At the rev-vdW-DF2//r2SCAN+rVV10 level, the reaction O-H* + EtI → O-C2H5* + HI (EtI = iodoethane) on non-crystalline Al2O3 with 7.2 surface OH groups per square nanometer (1.11 nm² supercell) (remark: not checked against measurements; one patch of a glass that a learned potential made; other bonds change too; the slab has a lower form) shows a ΔEr for forming the adsorbed products from the non-interacting reactants of 0.21 eV, an energy of the separated products relative to the separated reactants of 0.38 eV and a product desorption energy of 0.17 eV.

According to B2GP-PLYP-D3(BJ)//ωB97X-D3(BJ), the gas-phase dissociative ionization e⁻ + AlMe(NEtMe) → Al(NEtMe) + CH3⁺ + 2 e⁻ (remark: not checked against measurements) has a 0 K thermochemical threshold energy of 11.41 eV.